First-principles data

In2Pd3Zn in P4/mmm by SevenNet-l3i5 (machine-learned potential) (remark: doubtful: it relaxed to a cell whose proportions differ from the given one's by over 8%) -> lowest optical phonon at the zone centre (negative if imaginary) 52.06 cm⁻¹
Ba4Cd4Pd5Rh3 in Cm by HSE06 -> calculated band gap 0.00 eV
InO4Ta in C2/m by PBEsol -> calculated widest gap near the Fermi level 3.449 eV, calculated gap between filled and empty levels 3.449 eV
ScGe in P21/m by PET-OMat-S (machine-learned potential) -> bulk modulus 89 GPa
HfTe2 in P63mc, neutral Te interstitial, 24-atom cell by r2SCAN+D3(BJ) -> largest shift of a host atom 0.343 Å
CaGa4 in I4/mmm, (100) surface, 13.0 Å film by r2SCAN -> density of states within about 0.2 eV of the Fermi level 0.274 states/eV per atom
Au2LaZn2 in I4/mmm by HSE06 -> density of states within about 0.4 eV of the Fermi level 0.460 states/eV per atom
B6MgSc2, film, in (10-10) orientation,, t_film ≈ 14 Å, surface ∥ parent {11-20}_hex, Zr replacing the outermost Sc by vdW-DF2 -> density of states within about 0.2 eV of the Fermi level 0.299 states/eV per atom
Hf2Se in P63/mmc, (0001) surface, 12.2 Å film by PET-OMat-S (machine-learned potential) -> surface energy 2.34 J/m2
CSc2 in P-3m1, Ir substituting for Sc, on 1 of 18 sublattice sites by r2SCAN -> density of states within about 0.4 eV of the Fermi level 0.596 states/eV per atom
ordered GaTe0.5Se0.5 in P3m1, nanosheet, 3-layer stack by PBEsol+D3(BJ) (remark: doubtful) -> ionization energy 4.48 eV
Co6NbW in P-6m2, neutral Co-site vacancy (site 2 of 2), 24-atom cell, chemical potentials of the pure elements by r2SCAN (remark: doubtful: it includes the strain energy of another functional's geometry) -> defect formation energy 1.15 eV
ordered Ga0.875Al0.125As0.875Sb0.125 in R3m, neutral Sb-on-As antisite defect (site 3 of 7), 48-atom cell, chemical potentials of the pure elements by r2SCAN -> defect formation energy 0.86 eV
TaTi2, film, in (10-11) orientation,, thickness ~9 Å, Zr replacing the outermost Ti atoms by PBEsol -> density of states within about 0.2 eV of the Fermi level 1.553 states/eV per atom
CsH in P-6m2 by r2SCAN -> lattice constant a 4.313 Å, lattice constant c 3.935 Å
AlFe2Pt3 in Cmmm by HISS -> net moment 1.18 μB/atom